First-principles data

When PrB$_2$C$_2$ (P4/mbm, No. 127) is calculated with r2SCAN meta-GGA (remark: 4f levels left out), the theoretical band gap E$_g$ is 0.00 eV. We ran r2SCAN meta-GGA on Cu$_3$LaO$_4$ (Pm$\bar{3}$n, No. 223) and found that its theoretical band gap E$_g$ is 0.00 eV.